Calculated properties

Calculations on a Co interstitial defect in monoclinic HfO2 (total magnetization (μB): 0 for q = -1, 1 for q = -2) with DD-r²SCAN (remark: one charge is never the lowest (negative U)) yield a double acceptor level (2−/−) above E_v of 6.01 eV and a double acceptor level (2−/−) below E_c of 0.57 eV. With r²SCAN with HSE06 band edges, we obtain for vanadium (V, which isn't a vacancy) on C's site in 3C-SiC (space group F-43m) (remark: less sure for a partly filled d or f shell; this method missed its lab check) a double donor level (+/2+) above E_v of 1.33 eV, a double donor level (+/2+) below E_c of 0.90 eV, a donor level (0/+) above E_v of 1.87 eV and a donor level (0/+) below E_c of 0.36 eV.